Zn2Cu2Ca in I4/mmm, #139 by DFT-PBEsol (remark: without LO-TO splitting) => highest zone-center phonon 217 cm-1
La4Se3SCl4 in Pm, +2.4% biaxial strain in the (001) plane, other dimensions held by r²SCAN+D3(BJ) => mean electronic relative permittivity 5.982, long-wavelength refractive index (mean over directions) 2.446
Ni2La2GeSi in P-6m2, #187 by DFT-PBEsol => formation energy -0.72 eV/atom
chalcopyrite AgAlSe2 in I-42d by DFT (r2SCAN) => formation energy -0.74 eV/atom
Ta3Nb3As3Sb2P in C2, at 2 GPa by DFT (r2SCAN) (remark: without LO-TO splitting) => highest zone-center phonon 355 cm-1
Pb4S3Se in C2/m, #12 by PET-OMat-S (machine-learned potential) => bulk modulus 49 GPa
FeK2GeTe4 in I-42m, #121, ε_[001] = -1%, uniaxial by mTASK (remark: doubtful: the run may have ended in a false, metastable or unconverged electronic or spin state) => largest spin moment on one atom 3.612 μB
Ge2SeS in Cm, #8 by mBJ (remark: doubtful) => electron effective mass 0.34 m_e